Computed values

We ran DFT-LDA on C4O2S4 (P2_1/c) and found that its mean electron effective mass is 1.65 electron masses.